Task: estimate the PBEsol result for BNaO2 (I-42d).
Answer: enthalpy of formation -2.25 eV atom⁻¹
Experiment gives BNaO2 (R-3c) a formation enthalpy of -977 kJ/mol (298 K).

Q: What does PET-MAD-S 1.6 (machine-learned potential) give for CdAs2 (I4122)?
A: The directionally averaged lattice thermal conductivity κ_L at room temperature is 3.296 W/(m K), the phonon thermal conductivity perpendicular to the c-axis at room temperature is 2.614 W/(m K), the κ_L,c(300 K) is 4.661 W/(m K) and the directionally averaged lattice thermal conductivity at room temperature without isotope scattering is 3.317 W/(m K).